Formula & Symmetry & Case & Functional & Remark & Result \\
\hline
rhombohedral La$_{3}$Fe$_{2}$Sb$_{3}$O$_{14}$ & R$\bar{3}$m & - & r²SCAN & - & density of states N(E) averaged over approximately E$_{F}$ ± 0.4 eV 0.187 states/eV per atom; spin polarization near the Fermi level -97.15 %; maximum local spin moment 3.748 μB \\
orthorhombic TiTaB$_{3}$ & Cmcm & - & r²SCAN & - & atomic volume 10 Å³/atom \\
trigonal Pd$_{2}$InS$_{3}$ & P$\bar{3}$m1 & lead dopant on an indium site, substitution level 1/6 & SevenNet-l3i5 (machine-learned potential) & - & substitution energy -0.1 eV \\
ordered InTe$_{0.5}$Se$_{0.5}$ & - & two-dimensional structure & HSE12s & doubtful & ionization potential (IP) 6.2 eV \\
hexagonal KYO$_{2}$(11$\bar{2}$0) slab & P6$_{3}$/mmc & 3.4 Å thick & N12-SX & - & electron affinity χ 1.2 eV \\
monoclinic Hf$_{2}$TeSeH$_{2}$I$_{2}$ & Pm & - & HSE06+D3 & - & atomic volume 22 Å³/atom \\
Fe5B2Si & I4/mcm & C substituting for B, 1 in 8 & r2SCAN+rVV10 & - & density of states N(E) averaged over approximately E$_{F}$ ± 0.4 eV 0.534 states/eV per atom; spin polarization near the Fermi level -42.26 %; M$_{tot}$ per cell 44.88 μB; maximum local spin moment 2.618 μB \\
monoclinic YSc$_{4}$InN$_{6}$ & Pm & lead dopant on a scandium site (site 2 of 4), substitution level 1/16 & PBEsol & - & substitution energy 6.8 eV \\
Ru7Co & P-6m2 & (11-20) surface, 5.4 Å film & PBEsol & - & computed band gap 0.0 eV \\
tetragonal CuIn$_{2}$PSe$_{2}$(100) slab & I$\bar{4}$m2 & 4.1 Å thick & PBEsol & - & electron affinity χ 4.3 eV \\
monoclinic Y$_{2}$PbTe$_{4}$(001) slab & C2/m & 6.8 Å thick & HSE06 & - & computed E$_{g}$^dir 0.904 eV \\
trigonal CoCuSnBi(11$\bar{2}$0) slab & P3m1 & 6.1 Å thick & HSE06 & - & density of states N(E) averaged over approximately E$_{F}$ ± 0.2 eV 0.526 states/eV per atom \\